DFT results

compound; case; functional; remark; adsorption energy E_ads (negative = exothermic) [eV]
SiMe3(NMe2) adsorbed on β-Si3N4(0001) with 6.0 NH2 and 6.0 NH per nm²; coverage 0.67 per nm², intact; CCSD(T)-corrected RPA+rSE//r2SCAN+rVV10; not checked against measurements; -0.46